Calculated properties

[r2SCAN+rVV10] zinc-blende GaSb in F-43m, Ag on Ga's site: minimum Ag–Sb interatomic distance in charge state -1 = 2.63 Å, distance of the Ag atom from the lattice site, charge -1 = 0.02 Å, minimum Ag–Sb interatomic distance in charge state -2 = 2.62 Å, distance of the Ag atom from the lattice site, charge -2 = 0.01 Å